Simulation summary

- interstitial O near the interface of amorphous HfO2 on amorphous In3GaZn2O8, 1.0 Å into the amorphous HfO2 from interface 1, bonded to 2 Hf + 1 O + 1 Zn at charge +2, bonded to 1 Hf + 1 In + 1 Zn at charge -2: HSE06 hybrid DFT (remark: one site in one model; this method missed its lab check; includes rebonding) vertical defect level above the valence band edge of amorphous In<sub>3</sub>GaZn<sub>2</sub>O<sub>8</sub>, charge state +1 to 0 2.71 eV, lattice relaxation energy following the vertical +1 → 0 transition 1.61 eV, vertical defect level above the valence band edge of amorphous In<sub>3</sub>GaZn<sub>2</sub>O<sub>8</sub>, charge state 0 to +1 -0.34 eV, lattice relaxation energy following the vertical 0 → +1 transition 1.45 eV, ΔQ between the relaxed geometries of charge states +1 and 0 7.1 amu^½ Å